Calculated properties

transition-state theory on rev-vdW-DF2//r2SCAN+rVV10 (no better than guessing on published processes) run on bare TiN(100) versus amorphous SiO₂ with 4.1 OH per nm², initial uptake of MoOCl4 after the inhibitor (dimethylamino)trimethylsilane (100 Pa; a full layer wherever it stays), precursor at 10 Pa (remark: this method missed its lab check on sticking probabilities; first steps on ideal surfaces, not a film's selectivity; one patch of a glass that a learned potential made; the slab has a lower form; this approach missed its lab check on selectivity) finished: log10(rate on TiN(100) / rate on SiO₂) at 250 °C = 20.2